Calculated properties

carbon (space group Fd-3m, No. 227), pure shear stress on the (110) plane in the [001] direction
functional: RPBE
Cauchy shear stress at 18.6% shear strain: 81.3 GPa
Cauchy shear stress at 19.2% shear strain: 81.7 GPa
Cauchy shear stress at 19.8% shear strain: 80.6 GPa
Cauchy shear stress at 20.1% shear strain: 79.8 GPa

elemental silicon (space group Fd-3m, No. 227), (111)[11-2] shear with a fixed superimposed hydrostatic pressure of 4 GPa, other stresses relaxed to their hydrostatic values, stress and strain in excess of the hydrostatic preload
functional: RPBE
Cauchy shear stress at 1.4% shear strain: 0.76 GPa
Cauchy shear stress at 3.5% shear strain: 1.85 GPa
Cauchy shear stress at 7% shear strain: 3.49 GPa
Cauchy shear stress at 10.5% shear strain: 4.81 GPa
Cauchy shear stress at 14% shear strain: 5.75 GPa
Cauchy shear stress at 17.5% shear strain: 6.42 GPa

aluminium nitride (space group P6_3mc, No. 186), ordered alloy with Ca substituting for 1 of 8 Al atoms, wurtzite structure, neutral Al7CaN8 cell of symmetry Cm, in shear on (10-10) along [-12-10], other stresses relaxed
functional: r²SCAN
remark: the cell distorts with no load, and only one orientation of that was followed
Cauchy shear stress at 21% shear strain: 12.1 GPa
Cauchy shear stress at 21.9% shear strain: 12.0 GPa
Cauchy shear stress at 22.8% shear strain: 11.6 GPa
Cauchy shear stress at 24.5% shear strain: 3.80 GPa

Pt (space group Fm-3m), in shear on (001) along [100], other stresses relaxed
functional: GGA-PBEsol
remark: sensitive to the electronic smearing
Cauchy shear stress at 1.4% shear strain: 0.97 GPa
Cauchy shear stress at 3.5% shear strain: 2.10 GPa
Cauchy shear stress at 4.4% shear strain: 2.36 GPa
Cauchy shear stress at 5.2% shear strain: 2.50 GPa
Cauchy shear stress at 5.7% shear strain: 2.50 GPa
Cauchy shear stress at 6.1% shear strain: 2.50 GPa